{"compound": "MnP-type palladium monogermanide", "system": "(010) face, d_slab = 7.2 Å", "method": "revPBE", "remark": "doubtful: it includes the strain energy of another functional's geometry", "surface energy [J/m²]": 1.0}
{"compound": "L12 Pd3Sn", "space_group": "Pm-3m", "system": "(111) surface, 9.3 Å film", "method": "PBE", "surface energy [J/m²]": 1.1}
{"compound": "delafossite CuInO2", "space_group": "R-3m", "system": "(10-10) surface, 5.7 Å film", "method": "PBE+D3", "surface energy [J/m²]": 1.5}
{"compound": "InGaAlAs₃", "space_group": "P3m1", "system": "(112̄0) face, d_slab = 6.2 Å", "method": "PBEsol", "surface energy [J/m²]": 0.7}
{"compound": "WTeO₆", "space_group": "R3̄", "system": "(101̄0) face, d_slab = 7.3 Å", "method": "PBEsol", "surface energy [J/m²]": 0.9}
{"compound": "rock-salt potassium hydride", "system": "(001) face, d_slab = 16.8 Å", "method": "r2SCAN+D3(BJ)", "remark": "doubtful: it includes the strain energy of another functional's geometry", "surface energy [J/m²]": 0.2}
{"compound": "NiCu2", "space_group": "Fm-3m", "system": "(110) surface, 5.6 Å film", "method": "SevenNet-l3i5 (machine-learned potential)", "surface energy [J/m²]": 1.2}
{"compound": "BaNi₂As₂", "space_group": "C2/m", "system": "(001) face, d_slab = 11.7 Å", "method": "PBE", "remark": "doubtful: it includes the strain energy of another functional's geometry", "surface energy [J/m²]": 0.6}